DFT results

zincblende GaAs in F-43m, substitutional chlorine impurity at the arsenic site, charge 0, C2v symmetry; r2SCAN; average Cl–Ga bond length (2 bonds of the defect Cl, 64-site supercell, single k-point): 2.408 Å; net integrated spin magnetization: 0 Bohr magnetons